DFT results

Q: What does r2SCAN+rVV10 give for monoclinic SrPTe3 in P2_1/c, no. 14?
A: The bulk modulus is 30 GPa.

Task: estimate the r2SCAN+rVV10 result for cubic Pb3P2S8 in P2_13, no. 198.
Answer: bulk modulus 25 GPa